H-passivated Si(001)-(2×1) with −1.5% biaxial in-plane strain, reaction PH3(g) + H* → PH2* + H2(g) (exchange with a surface group; the two bonds swap partners) at a surface Si atom, A = 2.29 nm² per surface cell by transition-state theory on r2SCAN+rVV10 (remark: not checked against measurements) -> log10 of the gas-surface reaction rate in s⁻¹ per free site at a reactant gas pressure of 1 Torr and 400 °C -11.5, log10 of the gas-surface reaction rate in s⁻¹ per free site at a reactant gas pressure of 1 Torr and 600 °C -8.2, log10 of the gas-surface reaction rate in s⁻¹ per free site at a reactant gas pressure of 1 Torr and 800 °C -6.0, log10 of the gas-surface reaction rate in s⁻¹ per free site at a reactant gas pressure of 1 Torr and 1000 °C -4.5